Calculated properties

[r²SCAN] Cu2Pt3Rh (#123): magnetic moment per atom = 0.28 Bohr magnetons per atom
[r2SCAN+U] WAmMnKO6 (#4): magnetic moment per atom = 0.00 Bohr magnetons per atom
[r2SCAN+U] NpBa2Rb3O6 (#12): magnetic moment per atom = 0.17 Bohr magnetons per atom
[r2SCAN+U] Np3HgK4O12 (#229): magnetic moment per atom = 0.00 Bohr magnetons per atom
[r2SCAN+rVV10] Y3MnTe (P21/m): magnetic moment per atom = 0.00 Bohr magnetons per atom
[r²SCAN] CuCoLa2N (#123): magnetic moment per atom = 0.00 Bohr magnetons per atom
[r2SCAN+U] BiMgMn2O6 (R3): magnetic moment per atom = 0.70 Bohr magnetons per atom
[r2SCAN+U] PuLiRb2Br6 (#14): magnetic moment per atom = 0.50 Bohr magnetons per atom
[r²SCAN] Cr5C2 (#15): magnetic moment per atom = 0.07 Bohr magnetons per atom
[r2SCAN+rVV10] AgCeI4 (#10): magnetic moment per atom = 0.17 Bohr magnetons per atom
[r²SCAN] Mn2Ru (Cmcm): magnetic moment per atom = 0.03 Bohr magnetons per atom
[r²SCAN] Ga4Ir3FeCa2 (#115): magnetic moment per atom = 0.24 Bohr magnetons per atom
[r2SCAN+U] Pu3MgRb2O12 (#2): magnetic moment per atom = 0.11 Bohr magnetons per atom
[r²SCAN] Li4PtIrO6 (C2): magnetic moment per atom = 0.00 Bohr magnetons per atom
[r2SCAN+U] double perovskite barium manganese tungstate: magnetic moment per atom = 0.00 Bohr magnetons per atom
[r²SCAN] In5Co2Hf4 (#10): magnetic moment per atom = 0.00 Bohr magnetons per atom
[r2SCAN+rVV10] Sc3NaBr8 (#36): magnetic moment per atom = 0.00 Bohr magnetons per atom
[r2SCAN+rVV10] C24H16HgMn2N4S6Sb2 (#2): magnetic moment per atom = 0.00 Bohr magnetons per atom
[r2SCAN+U] FeAg7F12 (#148): magnetic moment per atom = 0.15 Bohr magnetons per atom
[r2SCAN+U+rVV10] KMgVCl6 (C2/c): magnetic moment per atom = 0.22 Bohr magnetons per atom
[r²SCAN] Pt2NiSc2 (#71): magnetic moment per atom = 0.04 Bohr magnetons per atom
[r²SCAN] Gd2CaO4 (#62): magnetic moment per atom = 0.00 Bohr magnetons per atom
[r2SCAN+U] Cu2BiLiO4 (#129): magnetic moment per atom = 0.00 Bohr magnetons per atom
[r²SCAN] W2V2Ti (#11): magnetic moment per atom = 0.00 Bohr magnetons per atom